DFT results

Crystal & Symmetry & Case & Method & Result \\
\hline
BiAl2Ti4Sb & Pmmm & 1 + 1 superlattice & LDA & ΔE$_{f}$ -0.22 eV per atom \\
SnBiSbTe4 & - & sheet, two layers, parallel, Te over a deeper Te & WC & calculated direct gap E$_{g}$,dir 0.406 eV \\
LaAl$_{2}$SbO$_{6}$ & P4/mmm, No. 123 & m/n superlattice, m = 1, n = 1 & PBEsol+D3(BJ) & conduction-band effective mass 0.40 mₑ \\
delafossite AgScO$_{2}$ & - & - & PBE & conduction-band effective mass 0.58 mₑ \\
InMnNiCu & P4/nmm, No. 129 & m/n superlattice, m = 1, n = 1 & PBEsol & calculated density 8.859 g/cm³; average nearest-neighbor distance 2.588 Å; unit cell dimension a 4.175 Å; lattice constant c 6.280 Å; mean Ni–neighbor distance (8 nearest neighbors) 2.580 Å; mean Cu–neighbor distance (8 nearest neighbors) 2.645 Å \\
WSeTe & - & 2D form & LDA (VWN) & calculated E$_{gap}$ 1.41 eV \\
NbTaLiNaO$_{6}$ & R3, No. 146 & m/n superlattice, m = 2, n = 2 & PBE & calculated density 5.679 g/cm³; average nearest-neighbor distance 1.986 Å; unit cell dimension a 5.394 Å; lattice constant c 27.83 Å; mean Li–neighbor distance (6 nearest neighbors) 2.261 Å; mean Na–neighbor distance (6 nearest neighbors) 2.426 Å \\
Cd4TeSSe2 & P3m1, no. 156 & 2 + 2 superlattice & PBE+D3(BJ) & V/N 29.6 Å³ per atom \\